Simulation summary

r2SCAN predicts that Pd₂B in Pnnm has a ΔE_f of -0.3 eV atom⁻¹.

r²SCAN+D3(BJ)-ATM predicts that TaVWSi₆ in Fmm2 (remark: doubtful: it includes the strain energy of another functional's geometry) has a ΔE_f of -0.4 eV atom⁻¹.

r2SCAN predicts that lithium superoxide in Pa3̄ has a ΔE_f of -0.8 eV atom⁻¹.

optB88-vdW gives Au₆In₂Bi₃Sb in Pm (remark: doubtful: it includes the strain energy of another functional's geometry) a ΔE_f of 0.0 eV atom⁻¹.

r²SCAN+D3(BJ)-ATM+SOC gives a 2D sheet of W₂S₃Te in Cm (1L nanosheet) (remark: doubtful: it includes the strain energy of another functional's geometry) a ΔE_f of -0.7 eV atom⁻¹.

HSE06 predicts that ScHfCoZn in P4mm (remark: doubtful: it includes the strain energy of another functional's geometry) has a ΔE_f of -0.4 eV atom⁻¹.

LDA predicts that B₃P₂N in Cmcm (remark: doubtful: it includes the strain energy of another functional's geometry) has a ΔE_f of -0.3 eV atom⁻¹.

MACE-MPA-0+D3(BJ) (machine-learned potential) gives GeSbSe in C2/m a ΔE_f of -0.1 eV atom⁻¹.

OFR2 predicts that KMgSbBr2Cl4 in C2 has a ΔE_f of -1.5 eV atom⁻¹.

r²SCAN+rVV10 predicts that Ba₃Ca₃As₄P₂ in R32 (remark: doubtful: it includes the strain energy of another functional's geometry) has a ΔE_f of -1.3 eV atom⁻¹.

SOGGA gives Co8NiPt2 in Cm (remark: doubtful: it includes the strain energy of another functional's geometry) a ΔE_f of 0.0 eV atom⁻¹.

r²SCAN+rVV10 gives SnAsTe₃ in R3m a ΔE_f of -0.1 eV atom⁻¹.

HSE06 gives SrCdNi₆O₈ in Pm3̄ (remark: doubtful: it includes the strain energy of another functional's geometry) a ΔE_f of -1.3 eV atom⁻¹.

r2SCAN gives TiAuCu₂ in Fm3̄m a ΔE_f of -0.2 eV atom⁻¹.

r2SCAN gives Ba₂Ag₆In in P3̄m1 a ΔE_f of -0.2 eV atom⁻¹.

PET-OMat-S (machine-learned potential) predicts that Cu₉AlIn₂ in Immm has a ΔE_f of 0.0 eV atom⁻¹.

AM05 predicts that LaAuIn in Pnma (remark: doubtful: it includes the strain energy of another functional's geometry) has a ΔE_f of -0.7 eV atom⁻¹.

MACE-MPA-0 (machine-learned potential) predicts that Sc₈Te₃S₅Se₂ in P1 has a ΔE_f of -1.6 eV atom⁻¹.

PBEsol gives Lu₅ScRu₄Al₂ in I4/mmm a ΔE_f of -0.4 eV atom⁻¹.

PBEsol predicts that Cu₂LaSbO₂SSe in Imm2 has a ΔE_f of -1.4 eV atom⁻¹.

r2SCAN gives RbVBr₃ in P6₃/mmc a ΔE_f of -1.7 eV atom⁻¹.

PBEsol gives Mg₃HfTi₂Pd₆ in Cmmm a ΔE_f of -0.6 eV atom⁻¹.

PET-MAD-S 1.6 (machine-learned potential) gives CdIrAl₂ in Cmcm a ΔE_f of -0.4 eV atom⁻¹.

r2SCAN predicts that IrP2 in P21/c has a ΔE_f of -0.8 eV atom⁻¹.

r2SCAN predicts that OsRuAl₄ in Pmc2₁ has a ΔE_f of -0.6 eV atom⁻¹.

HSE06 predicts that Cu₂SiSe₃ in Cmc2₁ has a ΔE_f of -0.4 eV atom⁻¹.

PET-OMat-S (machine-learned potential) gives La2Cu4As2P in C2221 a ΔE_f of -0.6 eV atom⁻¹.

PBEsol gives Cu₂ZnSiS₂Te₂ in Fmm2 a ΔE_f of -0.3 eV atom⁻¹.

TM predicts that La₃P₂S in P3̄m1 (remark: doubtful: it includes the strain energy of another functional's geometry) has a ΔE_f of -1.9 eV atom⁻¹.

PET-OMat-S (machine-learned potential) gives Sc5Ru4Au in P4/mmm a ΔE_f of -0.6 eV atom⁻¹.

LDA predicts that PdNi₃ in R3̄m (remark: doubtful: it includes the strain energy of another functional's geometry) has a ΔE_f of 0.1 eV atom⁻¹.

vdW-DF-cx gives LaYCd₆ in P4/mmm (remark: doubtful: it includes the strain energy of another functional's geometry) a ΔE_f of -0.3 eV atom⁻¹.